DFT results

monoclinic intermetallic Pt2Ag3 in P2/m, monoclinic
functional: HSE06
near-Fermi-level density of states (DOS, window half-width ≈ 0.4 eV): 0.340 states/eV per atom

tetragonal Ba2Ag2NiO2Se2 in I4/mmm, tetragonal, Sb atom occupying a Se lattice site, 1 out of 8
functional: PBEsol
near-Fermi-level density of states (DOS, window half-width ≈ 0.4 eV): 0.535 states/eV per atom
spin polarization P close to the Fermi level: -41.87 %
total spin magnetic moment of the cell: 4.119 μB
largest local spin magnetic moment μ_spin: 0.970 μB

orthorhombic intermetallic Zr2ZnGa in Fmmm, orthorhombic
functional: r2SCAN
near-Fermi-level density of states (DOS, window half-width ≈ 0.4 eV): 0.626 states/eV per atom

ScPt6Zn in P4/mmm, Cd substituting for Zn, 1 in 4
functional: PBEsol
near-Fermi-level density of states (DOS, window half-width ≈ 0.4 eV): 0.686 states/eV per atom

tetragonal magnesium rhodium palladium boride (MgRh2PdB) in P4/mmm, tetragonal, neutral Pd-on-Rh antisite, 30 atoms/cell
functional: r2SCAN
near-Fermi-level density of states (DOS, window half-width ≈ 0.4 eV): 0.677 states/eV per atom

Gd2C3 in I-43d
functional: r2SCAN
near-Fermi-level density of states (DOS, window half-width ≈ 0.4 eV): 0.454 states/eV per atom
spin polarization P close to the Fermi level: -37.46 %
largest local spin magnetic moment μ_spin: 7.000 μB

Mn2AlZn in P4/mmm
functional: r2SCAN
near-Fermi-level density of states (DOS, window half-width ≈ 0.4 eV): 0.545 states/eV per atom
spin polarization P close to the Fermi level: -41.33 %
largest local spin magnetic moment μ_spin: 3.245 μB
enthalpy of mixing ΔH_mix from the P4/mmm end members MnAl and MnZn: 14.88 meV atom⁻¹

tetragonal LaRuNAs in P4/nmm, tetragonal, neutral La vacancy, 32 atoms/cell
functional: TM
near-Fermi-level density of states (DOS, window half-width ≈ 0.4 eV): 0.408 states/eV per atom